Computed values

At the r²SCAN level, the (11-20) surface of CoAg3Al3 (space group R3m) (4.3 Å film) shows a film thickness (nucleus to nucleus) of 2.872 Å and a separation of the closest pair of atoms of 2.162 Å. At the r²SCAN level, the (010) facet of PtPdSi (space group #38) (9.3 Å thick layer) (remark: doubtful: the cells may differ in a second way, such as a distortion that only some of them made, so their differences needn't come from the stated change) shows a film thickness (nucleus to nucleus) of 8.155 Å. According to GGA-PBEsol, the (010) facet of HoH2O2Cl (space group #11) (5.4 Å thick layer) has a film thickness (nucleus to nucleus) of 6.102 Å and a separation of the closest pair of atoms of 0.970 Å. At the HSE level, the (001) facet of K2MgH4 (space group #139) (13.4 Å thick layer) shows a film thickness (nucleus to nucleus) of 10.81 Å and a separation of the closest pair of atoms of 1.994 Å. According to HSE, the (001) facet of Cs2PdH2 (space group #58) (8.1 Å thick layer) has a film thickness (nucleus to nucleus) of 5.496 Å and a separation of the closest pair of atoms of 1.682 Å. According to HSE, the (100) facet of BaMgBiH (space group #129) (9.4 Å thick layer) has a film thickness (nucleus to nucleus) of 7.209 Å and a separation of the closest pair of atoms of 2.496 Å. At the HSE level, the (11-20) facet of CsInBiH (space group #156) (7.1 Å thick layer) shows a film thickness (nucleus to nucleus) of 6.279 Å and a separation of the closest pair of atoms of 1.793 Å. At the HSE level, the (110) surface of CsH2N (space group P21/m) (9.6 Å film) shows a film thickness (nucleus to nucleus) of 8.631 Å and a separation of the closest pair of atoms of 1.022 Å. At the HSE level, the (100) facet of Rb2PdH4 (space group #139) (6.0 Å thick layer) shows a film thickness (nucleus to nucleus) of 4.790 Å and a separation of the closest pair of atoms of 1.625 Å. At the HSE level, the (100) surface of K2HOBr (space group P21/m) (6.3 Å film) shows a film thickness (nucleus to nucleus) of 3.889 Å and a separation of the closest pair of atoms of 0.964 Å. According to r²SCAN, the (110) facet of Pd2NiAu (space group #123) (3.9 Å thick layer) (remark: doubtful: the run may have ended in a false, metastable or unconverged electronic or spin state) has a film thickness (nucleus to nucleus) of 2.043 Å and a separation of the closest pair of atoms of 2.460 Å. According to HSE, the (010) surface of LiLa2O3H (space group Immm) (9.3 Å film) has a film thickness (nucleus to nucleus) of 8.140 Å and a separation of the closest pair of atoms of 1.779 Å. At the HSE level, the (110) surface of Sr2OsH6 (space group Fm-3m) (10.7 Å film) shows a film thickness (nucleus to nucleus) of 10.23 Å and a separation of the closest pair of atoms of 1.722 Å. According to HSE, the (11-20) facet of Na2LiCoH6 (space group #164) (5.0 Å thick layer) has a film thickness (nucleus to nucleus) of 4.258 Å and a separation of the closest pair of atoms of 1.533 Å. At the HSE level, the (11-20) facet of SrHOCl (space group #186) (10.3 Å thick layer) shows a film thickness (nucleus to nucleus) of 8.933 Å and a separation of the closest pair of atoms of 0.958 Å. According to GGA-PBEsol, the (100) facet of IrCo5Ni (space group #107) (5.1 Å thick layer) (remark: doubtful: the cells may differ in a second way, such as a distortion that only some of them made, so their differences needn't come from the stated change) has a film thickness (nucleus to nucleus) of 5.013 Å and a separation of the closest pair of atoms of 2.308 Å. According to HSE, the (001) surface of SrHN (space group Cmcm) (8.1 Å film) has a film thickness (nucleus to nucleus) of 7.097 Å and a separation of the closest pair of atoms of 1.033 Å. At the r²SCAN level, the (010) facet of PtAu4Ag (space group #36) (22.1 Å thick layer) (remark: doubtful: the cells may differ in a second way, such as a distortion that only some of them made, so their differences needn't come from the stated change) shows a film thickness (nucleus to nucleus) of 21.14 Å. According to r²SCAN, the (111) facet of TaH2 (space group #225) (10.4 Å thick layer) has a film thickness (nucleus to nucleus) of 9.329 Å and a separation of the closest pair of atoms of 1.871 Å. According to r²SCAN, the (010) facet of Ti2ZnGe3 (space group #38) (5.5 Å thick layer) (remark: doubtful: the cell's symmetry or starting geometry may have kept it from a lower structure) has a film thickness (nucleus to nucleus) of 3.945 Å. At the HSE level, the (110) facet of K2NaIrH6 (space group #225) (5.7 Å thick layer) shows a film thickness (nucleus to nucleus) of 4.803 Å and a separation of the closest pair of atoms of 1.641 Å. At the GGA-PBEsol level, the (100) facet of ordered Sn0.5Ge3.5C (space group #119) (5.6 Å thick layer) (remark: doubtful: the cells may differ in a second way, such as a distortion that only some of them made, so their differences needn't come from the stated change) shows a film thickness (nucleus to nucleus) of 4.782 Å. According to HSE, the (10-10) surface of TeO3 (space group R-3c) (4.3 Å film) has a film thickness (nucleus to nucleus) of 5.083 Å and a separation of the closest pair of atoms of 1.751 Å. At the GGA-PBEsol level, the (010) facet of TbH2O2Cl (space group #11) (5.4 Å thick layer) (remark: not the ground state) shows a film thickness (nucleus to nucleus) of 6.101 Å and a separation of the closest pair of atoms of 0.970 Å. According to r²SCAN, the (100) facet of CaMgGa3 (space group #119) (6.3 Å thick layer) (remark: doubtful: the cells may differ in a second way, such as a distortion that only some of them made, so their differences needn't come from the stated change) has a film thickness (nucleus to nucleus) of 4.650 Å. According to HSE, the (11-20) surface of KHBr2 (space group P63/mmc) (5.1 Å film) has a film thickness (nucleus to nucleus) of 3.106 Å and a separation of the closest pair of atoms of 1.694 Å. According to HSE, the (11-20) surface of SrBeAsH (space group P3m1) (4.0 Å film) has a film thickness (nucleus to nucleus) of 3.970 Å and a separation of the closest pair of atoms of 1.428 Å. At the HSE level, the (010) facet of AcHO2 (space group #11) (12.2 Å thick layer) shows a film thickness (nucleus to nucleus) of 11.30 Å and a separation of the closest pair of atoms of 0.957 Å. According to HSE, the (11-20) facet of CaHSBr (space group #186) (4.3 Å thick layer) has a film thickness (nucleus to nucleus) of 2.663 Å and a separation of the closest pair of atoms of 1.349 Å. At the r²SCAN level, the (110) facet of Ca4YIn5 (space group #123) (8.0 Å thick layer) (remark: doubtful: the cells may differ in a second way, such as a distortion that only some of them made, so their differences needn't come from the stated change) shows a film thickness (nucleus to nucleus) of 5.707 Å. According to HSE, the (11-20) facet of LuTeH (space group #187) (9.6 Å thick layer) has a film thickness (nucleus to nucleus) of 8.521 Å and a separation of the closest pair of atoms of 2.051 Å. At the r²SCAN level, the (010) facet of laurionite-type BaHOCl (7.1 Å thick layer) shows a film thickness (nucleus to nucleus) of 5.893 Å and a separation of the closest pair of atoms of 0.969 Å.